We ran PBEsol on the (100) surface plane of BaAgNiP2 (I-4m2) (4.1 Å slab) and found that its surface energy is 0.68 J/m². We ran LDA on the (11-20) surface of ScCdInO4 (R3m) (5.2 Å film) (remark: doubtful: it includes the strain energy of another functional's geometry) and found that its surface energy is 1.30 J/m². We ran PET-OMAD-S (machine-learned potential) on the (110) surface plane of ZrTiGe2Si2 (F222) (4.4 Å slab) and found that its surface energy is 1.35 J/m². When the (100) surface of BeCdSn2P4 (I-4) (8.5 Å film) is calculated with r²SCAN, the surface energy is 0.89 J/m². We ran PBE on the (100) surface plane of TaVN (P4/nmm) (7.7 Å slab) and found that its surface energy is 2.99 J/m². When the (100) surface of GeSiO4 (Cmmm) (6.1 Å film) is calculated with MACE-MPA-0 (machine-learned potential), the surface energy is 0.93 J/m². We ran PET-OMat-S (machine-learned potential) on the (100) surface plane of FeNiSi2 (P2_1) (13.4 Å slab) and found that its surface energy is 1.57 J/m². We ran PBEsol on the (100) surface plane of ordered Sn0.5Si0.5O2 (Pmn2_1) (7.4 Å slab) and found that its surface energy is 1.64 J/m². When the (110) surface plane of alpha′-CoFe (4.0 Å slab) is calculated with PET-OMat-S (machine-learned potential), the surface energy is 2.28 J/m². We ran PBE on the (010) surface plane of TiTaAl4 (Amm2) (3.9 Å slab) (remark: doubtful: it includes the strain energy of another functional's geometry) and found that its surface energy is 1.90 J/m². When the (11-20) surface of GaAlNAs (P3m1) (3.6 Å film) is calculated with PET-OMat-S (machine-learned potential), the surface energy is 0.07 J/m². We ran PBE on the (010) surface plane of ordered W0.6Mo0.4 (Fmmm) (9.0 Å slab) and found that its surface energy is 3.11 J/m². As measured, Ti (phase not stated) has a mean surface energy of 1.7 J/m² (high temperature, printed temperature unit doubtful). We ran PBE on the (11-20) surface plane of omega-Ti (6.8 Å slab) (remark: doubtful: it includes the strain energy of another functional's geometry) and found that its surface energy is 2.11 J/m². We ran PBEsol on the (11-20) surface plane of Zn3STe2 (P3m1) (8.3 Å slab) and found that its surface energy is 0.26 J/m². We ran LDA on the (111) surface plane of antifluorite Mg2Sn (7.9 Å slab) (remark: doubtful: it includes the strain energy of another functional's geometry) and found that its surface energy is 0.53 J/m². We ran r²SCAN on the (001) surface plane of Sn4Ge3 (C2/m) (12.3 Å slab) (remark: doubtful: it includes the strain energy of another functional's geometry) and found that its surface energy is 0.24 J/m². When the (110) surface plane of rock-salt HfN (12.8 Å slab) is calculated with PBE, the surface energy is 2.66 J/m². When the (110) surface plane of zinc-blende AlP (9.7 Å slab) is calculated with PBEsol+D3(BJ) (remark: doubtful: it includes the strain energy of another functional's geometry), the surface energy is 1.29 J/m². When the (010) surface plane of TiMo (Cmmm) (6.9 Å slab) is calculated with SevenNet-l3i5 (machine-learned potential), the surface energy is 1.82 J/m². When the (11-20) surface plane of GePb3C3Sn (P3m1) (9.9 Å slab) is calculated with PBEsol, the surface energy is 0.85 J/m². When the (110) surface plane of cubic BAs (11.9 Å slab) is calculated with PBE, the surface energy is 1.47 J/m². When the (11-20) surface plane of IrCoSi4 (R-3m) (3.9 Å slab) is calculated with PBE (remark: doubtful: it includes the strain energy of another functional's geometry), the surface energy is 1.39 J/m². We ran PET-OMat-S (machine-learned potential) on the (100) surface of CuBiOTe (P4/nmm) (8.1 Å film) and found that its surface energy is 0.29 J/m². We ran PBEsol on the (001) surface plane of SrPtSi (P2_13) (6.5 Å slab) and found that its surface energy is 1.25 J/m².